Computed values

When the etch step (*Ge)(*GeH)GeCl2 → the surface without it + GeCl2(g) (GeCl2 leaving; once the site has reacted with 1 HCl) on Ge(110):H (1 H per top Ge) (1.36 nm² supercell) is calculated with RPBE//r2SCAN+rVV10 (remark: r2SCAN+rVV10 missed its lab check on barriers), the reaction barrier is 0.51 eV and the transition-state energy relative to the adsorbed products is 1.05 eV.

When the transfer of an hfac ligand from adsorbed AlH2(hfac) to the Cu(111) surface to leave adsorbed AlH2 (hfac: hexafluoroacetylacetonate) is calculated with r2SCAN+rVV10//rev-vdW-DF2 (remark: the same calculation in rev-vdW-DF2 missed its lab check; a bond is so stretched that an adsorbate may be little more than its pieces; DFT didn't follow the whole path), the energy barrier for the surface reaction from the adsorbed initial state is 1.71 eV.